Al<sub>0.83</sub>Sc<sub>0.17</sub>N in the NaCl (B1) structure containing 16.7% yttrium on the metal sites, relaxed lattice parameters and positions (zero stress), one Al<sub>32</sub>Sc<sub>8</sub>Y<sub>8</sub>N<sub>48</sub> SQS, no configurational averaging by DFT (r2SCAN) (remark: not checked against measurements) => cell parameter a 4.315 Å
V_O near an interface of HfO<sub>2</sub>/SiO<sub>2</sub>/Si(001), lower Si(001) face, interface 4 with a-SiO<sub>2</sub>, site 1.3 Å into the SiO<sub>2</sub>, bonded to 2 Si by hybrid DFT (HSE06) (remark: one site in one model; this method missed its lab check) => effective correlation energy U (negative for negative-U behavior), charge state +1 -1.20 eV